the gas-phase protolysis MoF6 + PH3 → Mo(PH2)F5 + HF | CCSD(T)//ωB97X-D3(BJ) (remark: the same calculation in ωB97M-V missed its lab check on activation energies; its basis overbinds saddles with such heavy atoms, so the barrier is probably too low) | ΔH‡ (298 K, singlet path, vs. separated reactants) 126.3 kJ mol⁻¹
the gas-phase protolysis Hf(OH)3Cl + H2O → Hf(OH)4 + HCl | r²SCAN-D4//ωB97X-D3(BJ) (remark: the same calculation in ωB97M-V missed its lab check on activation energies; the saddle lies below the separated products) | ΔH‡ (298 K, singlet path, vs. separated reactants) 8.4 kJ mol⁻¹
the gas-phase protolysis SiCl3NH2 + NH3 → SiCl2(NH2)2 + HCl | PBE0-D3(BJ)//ωB97X-D3(BJ) (remark: the same calculation in ωB97M-V missed its lab check on activation energies) | ΔH‡ (298 K, singlet path, vs. separated reactants) 24.1 kJ mol⁻¹
bimolecular oxidative-addition reaction between Pt(CH3)2(CO)(g) and SiH2Cl2(g) producing Pt(SiH2Cl)(CH3)2Cl(CO)(g) | PW6B95-D3(BJ)//ωB97X-D3(BJ) (remark: the same calculation in ωB97M-V missed its lab check on activation energies) | ΔH‡ (298 K, singlet path, vs. separated reactants) -22.4 kJ mol⁻¹
the gas-phase ligand exchange PtF6 + Ga(CH3)3 → Pt(CH3)F5 + Ga(CH3)2F | r²SCAN-D4//ωB97X-D3(BJ) (remark: not checked against measurements; a far lower saddle may exist; strong spin-orbit coupling is left out) | enthalpic barrier at 298 K from infinitely separated reactants along the triplet reaction path -178.0 kJ mol⁻¹
gas-phase addition pathway from MoO2Cl2 + GeH4 to Mo(GeH3O)(OH)Cl2 | PW6B95-D3(BJ)//ωB97X-D3(BJ) (remark: not checked against measurements) | ΔH‡ (298 K, singlet path, vs. separated reactants) 156.6 kJ mol⁻¹
gas-phase reaction Ru(C2H5)Cp(CO)2 + Si(CH3)(OSiH3)3 → Ru(C2H5)(CH3)(CO)2 + Si(OSiH3)3(cyclo[CHCHCHCHCH]), second reactant: a molecular model of a methyl; surface modeled: a low-k organosilicate | ωB97M-V//ωB97X-D3(BJ) (remark: not checked against measurements; another of the model's groups binds in the highest saddle, which may lie too low; part of the path wasn't followed, so the barrier may be higher) | ΔH‡ (298 K, singlet path, vs. separated reactants) 251.3 kJ mol⁻¹
gas-phase reaction Hf(CH3O)Cl3 + CH3OH → Hf(CH3O)2Cl2 + HCl | CCSD(T)//ωB97X-D3(BJ) (remark: the same calculation in ωB97M-V missed its lab check on activation energies; the saddle lies below the separated products; its basis overbinds saddles with such heavy atoms, so the barrier is probably too low) | ΔH‡ (298 K, singlet path, vs. separated reactants) 1.9 kJ mol⁻¹
gas-phase protolytic ligand exchange between Ti(CH3)Cl3 and (CH3)2NNH2 forming Ti(CH3N(CH3)NH)(CH3)Cl2 and HCl | CCSD(T)//ωB97X-D3(BJ) (remark: the same calculation in ωB97M-V missed its lab check on activation energies; its basis overbinds saddles with such heavy atoms, so the barrier is probably too low) | ΔH‡ (298 K, singlet path, vs. separated reactants) 18.0 kJ mol⁻¹
gas-phase reaction Mo(NH2)F5 + NH3 → Mo(NH2)2F4 + HF | ωB97M-V//ωB97X-D3(BJ) (remark: this method missed its lab check on activation energies) | ΔH‡ (298 K, singlet path, vs. separated reactants) 35.9 kJ mol⁻¹
gas-phase protolysis Mo((CH3)3CN)2(N(CH3)2)2 + H2O2 → Mo((CH3)3CN)2(N(CH3)2)(OOH) + HN(CH3)2 | ωB97M-V//ωB97X-D3(BJ) (remark: this method missed its lab check on activation energies) | ΔH‡ (298 K, singlet path, vs. separated reactants) -13.1 kJ mol⁻¹
the gas-phase abstraction Sb(N(CH3)2)3 + O → Sb(CH3NCH2)(N(CH3)2)2 + OH | PW6B95-D3(BJ)//ωB97X-D3(BJ) (remark: the same calculation in ωB97M-V missed its lab check on activation energies; the saddle lies below the separated products) | enthalpic barrier at 298 K from infinitely separated reactants along the triplet reaction path -136.3 kJ mol⁻¹
the gas-phase abstraction PtCl2(CO)2 + GeH3 → PtCl(CO)2 + GeH3Cl | PBE0-D3(BJ)//ωB97X-D3(BJ) (remark: the same calculation in ωB97M-V missed its lab check on activation energies; strong spin-orbit coupling is left out) | doublet TS enthalpy relative to isolated reactants (T = 298 K) -34.3 kJ mol⁻¹
the gas-phase abstraction RuF5 + CH3 → RuF4 + CH3F | CCSD(T)//ωB97X-D3(BJ) (remark: the same calculation in ωB97M-V missed its lab check on activation energies; its basis overbinds saddles with such heavy atoms, so the barrier is probably too low) | activation enthalpy at 298 K (from separated reactants, quintet path) -24.7 kJ/mol
gas-phase reaction Mo(MeCp)(CO)(NO) + C6H5OH → MoH(OC6H5)(MeCp)(CO)(NO), second reactant: a molecular model of a phenolic hydroxyl; surface modeled: an oxidised carbon mask, or a resist | r²SCAN-D4//ωB97X-D3(BJ) (remark: not checked against measurements) | ΔH‡ (298 K, singlet path, vs. separated reactants) -41.9 kJ mol⁻¹
the gas-phase protolysis Al(CH3)3 + (CH3)2NNH2 → Al(CH3N(CH3)NH)(CH3)2 + CH4 | PBE0-D3(BJ)//ωB97X-D3(BJ) (remark: the same calculation in ωB97M-V missed its lab check on activation energies) | ΔH‡ (298 K, singlet path, vs. separated reactants) -1.7 kJ mol⁻¹